Simulation summary

lithium cuprate (space group Immm, no. 71) by DFT (r2SCAN) -> m_h* along a 0.76 m_0, c-axis hole mass m_h,c 35 m_0
nickel antimony sulfide (space group P2₁/c, no. 14) by DFT (r2SCAN) -> E_f -0.33 eV per atom
BaPaPO₂ (space group P4mm, no. 99) by r2SCAN + SOC -> hole-band spin splitting 0.00 meV, spin-splitting parameter α of the valence band 0.07 eV Å, spin-splitting energy ΔE (CB) 150 meV
SrLaAg2Ge2 (space group P-3m1) by DFT (r2SCAN) -> L* 75, a* 2, CIELAB b* (+ yellow, − blue) 12, CIELAB chroma C* 12
Ca₂Au₃ZnAl₄ (space group P4̄m2, no. 115) by DFT (r2SCAN) -> mean atomic volume 19.9 Å³/atom
SrIn2PaCl8 (space group Pmmm) by r2SCAN+rVV10 -> electron DOS mass m_de 14 m_0, 300 K effective density of conduction-band states N_C 1.4e+21 cm^-3, spacing of the two lowest conduction bands in the spin channel of the CBM 0.04 eV, hole mass 44 m_0, density-of-states mass m_d* for holes 15 m_0, effective density of states for holes at T = 300 K 1.4e+21 cm^-3
La2Sc2Pt2O (space group I4/mmm) by DFT (r2SCAN) -> E_f -1.74 eV per atom
Mg₆IrAg₃ (space group P2₁/m, no. 11), Ir-193 Mossbauer data by DFT (r2SCAN) -> Ir isomer shift relative to Ir metal 0.12 mm/s